First-principles data

Formula & Case & Theory & Remark & Total energy relative to the AbA BcB configuration [meV per unit cell] \\
\hline
AbA AbA-stacked WSSe bilayer with the lower layer ordered S-W-Se and the upper layer Se-W-S, from the bottom & biaxially strained by +2%, stacking written from the bottom layer up, anion sites capitalized & HSE06-D3(BJ) on r²SCAN+rVV10 geometries & not checked against measurements; sensitive to the layer spacing, which this method didn't relax & 133.84 \\